DFT results

## Be3La2As4 [P-6m2]
WC results
energy of formation: -0.5 eV/atom